Calculations on the aqueous oxidation of the Si-H bond of SiH(CH3)2-H (a cluster model of hydrogen-rich SiC or SiCO) by peracetic acid (3 further explicit waters, etchant at 1 mol/L, one-step oxidation) with ωB97M-V/SMD//B3LYP-D4 (remark: this method missed its lab check; B3LYP-D4 and ωB97M-V disagree, so the saddle may be misplaced; probably too high, as this functional overestimates saddles with a long O-O bond) yield a maximum Gibbs energy rise from the reactants or any minimum to a later transition state at 25 °C of 136.7 kJ/mol, a base-10 logarithm of the per-bond Eyring rate in s⁻¹ at 25 °C and an etchant concentration of 1 mol L⁻¹ of -11.2 and a log10 k_Eyring (second order, per bond, k in L mol⁻¹ s⁻¹, dilute limit, 25 °C) of -11.2.
Calculations on the breaking of the Si-C bond by H2O attack on Si(OH)3-CH3 (a molecular model of low-k organosilicate) in aqueous media (2 further explicit waters, in pure water, an alternative to the lowest path found, dissociative path) with ωB97M-V/C-PCM//B3LYP-D4 (remark: this method missed its lab check; rough, as a constrained structure stands in for a saddle) yield a maximum Gibbs energy rise from the reactants or any minimum to a later transition state at 25 °C of 226.4 kJ/mol.
Calculations on aqueous-phase Si–Si bond scission by water (aided by NH3) in the Si(SiH3)3-SiH3 cluster model of Si (3 additional explicit waters, etchant concentration 1 mol/L, associative mechanism, alternative to the lowest-energy path located) with LC-ωPBE-D3(BJ)/SMD//B3LYP-D4 (remark: this method missed its lab check) yield a maximum Gibbs energy rise from the reactants or any minimum to a later transition state at 25 °C of 124.6 kJ/mol.
Calculations on the aqueous reaction Al(OH)2(H2O)-OSi(OH)3 + H3PO4 (Al–O cleavage, Al silicate cluster model) (3 additional explicit water molecules, 1 M etchant, alternative to the lowest pathway found, incoming group binds to the metal first) with r2SCAN-D4/SMD//B3LYP-D4 (remark: this method missed its lab check; the metal has fewer neighbors than in many solids, so may react far more easily than its film; the metal may hold too few waters; ωB97M-V's barriers on metals are below measured ones; forms with a further bridge, which can be much lower, were left out) yield a maximum Gibbs energy rise from the reactants or any minimum to a later transition state at 25 °C of 44.3 kJ/mol.
With LC-ωPBE-D3(BJ)/SMD//B3LYP-D4, we obtain for the aqueous-phase reaction between OH⁻ and SiH3–OSiH3 (hydrogen silsesquioxane cluster model) that breaks the Si–O bond (3 added explicit waters, c(etchant) = 1 mol/L, along the associative path) (remark: this method missed its lab check) a maximum Gibbs energy rise from the reactants or any minimum to a later transition state at 25 °C of 33.8 kJ/mol and a base-10 logarithm of the per-bond Eyring rate in s⁻¹ at 25 °C and an etchant concentration of 1 mol L⁻¹ of 6.9.
Calculations on Si–O bond cleavage in Si(OH)2F-OSi(OH)3 (a cluster model of SiO2) by HF in aqueous solution (explicit solvation +1 H₂O, etchant 1 mol·L⁻¹, associative alternative to the lowest path located) with r2SCAN-D4/SMD//B3LYP-D4 (remark: this method missed its lab check) yield a maximum Gibbs energy rise from the reactants or any minimum to a later transition state at 25 °C of 48.0 kJ/mol.
With PBE0-D3(BJ)/SMD//B3LYP-D4, we obtain for the cleavage of the Si–O bond in Si(OH)3-OSi(CH3)3 (a model cluster for a silylated oxide or low-k dielectric) by aqueous OH⁻ (3 added explicit waters, c(etchant) = 1 mol/L, along the associative path) (remark: this method missed its lab check) a maximum Gibbs energy rise from the reactants or any minimum to a later transition state at 25 °C of 59.0 kJ/mol and a base-10 logarithm of the per-bond Eyring rate in s⁻¹ at 25 °C and an etchant concentration of 1 mol L⁻¹ of 2.5.
With DLPNO-CCSD(T)/CBS//B3LYP-D4 plus ωB97M-V/SMD solvation, we obtain for the reaction in water in which the ClO⁻ anion oxidizes the Si–H bond of SiF3-H (microsolvated by 3 additional H2O, c(etchant) = 1 mol/L, oxidation in multiple steps) (remark: this method missed its lab check; only the oxidant's O transfer was searched, and its Cl transfer may be much faster) a free energy of activation ΔG_act (25 °C, max. rise from reactants or any prior minimum, even off-path) of 64.8 kJ/mol and a base-10 logarithm of the per-bond Eyring rate in s⁻¹ at 25 °C and an etchant concentration of 1 mol L⁻¹ of 1.4.
Calculations on the aqueous cleavage of the Ga-N bond of GaCl2(H2O)-NH2 (a cluster model of GaN) by HBr (3 further explicit waters, etchant at 1 mol/L, its parts already together, a path on which the metal first binds the new group) with ωB97M-V/C-PCM//B3LYP-D4 (remark: this method missed its lab check; the metal has fewer neighbors than in many solids, so may react far more easily than its film; the metal may hold too few waters; ωB97M-V's barriers on metals are below measured ones) yield a maximum Gibbs energy rise from the reactants or any minimum to a later transition state at 25 °C of 46.9 kJ/mol and a log₁₀(k_TST/s⁻¹) per bond (25 °C, [preassociated etchant] = 1 M) of 4.6.
With r2SCAN-D4/SMD//B3LYP-D4, we obtain for the aqueous cleavage of the In-O bond of In(OH)2(H2O)-OSn(OH)3 (a cluster model of an oxide of In, Ga, Zn or Sn, such as IGZO or ITO) by H2O2 (keeping its O-O bond) (3 additional explicit water molecules, 1 M etchant, alternative to the lowest pathway found, incoming group binds to the metal first) (remark: this method missed its lab check; the metal has fewer neighbors than in many solids, so may react far more easily than its film; the metal may hold too few waters; ωB97M-V's barriers on metals are below measured ones; forms with a further bridge, which can be much lower, were left out) a maximum Gibbs energy rise from the reactants or any minimum to a later transition state at 25 °C of 53.9 kJ/mol.
Calculations on the aqueous cleavage of the Si-N bond of Si(NH2)2(OH)-NHSiH3 (a cluster model of silicon nitride) by H3PO4 (6 further explicit waters, etchant at 1 mol/L, an alternative to the lowest path found, associative path) with PBE0-D3(BJ)/SMD//B3LYP-D4 (remark: this method missed its lab check; rough, as a constrained structure stands in for a saddle; ωB97M-V's Si-N barriers are far below those from measured etch rates) yield a maximum Gibbs energy rise from the reactants or any minimum to a later transition state at 25 °C of 53.1 kJ/mol.
With PBE0-D3(BJ)/SMD//B3LYP-D4, we obtain for acid hydrolysis of the Hf–N bond by aqueous H3O⁺ in the HfF3-NHHf(OH)3 cluster model of an oxidized hafnium nitride surface (1 M etchant, +3 explicit H2O, hydrolytic cleavage) (remark: this method missed its lab check; the metal has fewer neighbors than in many solids, so may react far more easily than its film; the metal may hold too few waters; ωB97M-V's barriers on metals are below measured ones; forms with a further bridge, which can be much lower, were left out) a maximum Gibbs energy rise from the reactants or any minimum to a later transition state at 25 °C of 70.1 kJ/mol and a base-10 logarithm of the per-bond Eyring rate in s⁻¹ at 25 °C and an etchant concentration of 1 mol L⁻¹ of 0.5.
Calculations on the aqueous scission of the silicon–nitrogen bond in SiF3-NHCH3 (a molecular model for SiCN) by HF in the presence of H3O⁺ (3 extra explicit H2O, [preassociated etchant] = 1 M, associative mechanism) with PBE0-D3(BJ)/SMD//B3LYP-D4 (remark: this method missed its lab check; ωB97M-V's Si-N barriers are far below those from measured etch rates) yield a maximum Gibbs energy rise from the reactants or any minimum to a later transition state at 25 °C of 75.1 kJ/mol and a log₁₀(k_TST/s⁻¹) per bond (25 °C, [preassociated etchant] = 1 M) of -0.4.
Calculations on the aqueous cleavage of the Si-O bond of Si(CH2SiH3)(OH)2-OSiH3 (a cluster model of a low-k film or a silane's monolayer) by water (helped by H3PO4) (3 added explicit waters, c(etchant) = 1 mol/L, along the associative path) with PBE0-D3(BJ)/SMD//B3LYP-D4 (remark: this method missed its lab check) yield a maximum Gibbs energy rise from the reactants or any minimum to a later transition state at 25 °C of 94.7 kJ/mol and a base-10 logarithm of the per-bond Eyring rate in s⁻¹ at 25 °C and an etchant concentration of 1 mol L⁻¹ of -3.8.
Calculations on HF2⁻/NH4⁺ attack on the Si–O bond of Si(NH2)(OH)2–OSiH3 (SiON cluster model) in water (3 extra explicit H2O, [preassociated etchant] = 1 M, associative mechanism) with ωB97M-V/SMD//B3LYP-D4 (remark: this method missed its lab check; probably overstates the barrier, as another protonated group would leave first; a lower path may exist) yield a maximum Gibbs energy rise from the reactants or any minimum to a later transition state at 25 °C of 57.5 kJ/mol and a log₁₀(k_TST/s⁻¹) per bond (25 °C, [preassociated etchant] = 1 M) of 2.7.
Calculations on the aqueous cleavage of the Si-O bond of Si(OH)3-OSi(OH)2F (a cluster model of SiO2) by water (helped by H3PO4) (3 further explicit waters, etchant at 1 mol/L, associative path) with ωB97M-V/SMD//B3LYP-D4 (remark: this method missed its lab check) yield a maximum Gibbs energy rise from the reactants or any minimum to a later transition state at 25 °C of 66.9 kJ/mol, a base-10 logarithm of the per-bond Eyring rate in s⁻¹ at 25 °C and an etchant concentration of 1 mol L⁻¹ of 1.1 and a log10 k_Eyring (second order, per bond, k in L mol⁻¹ s⁻¹, dilute limit, 25 °C) of 1.1.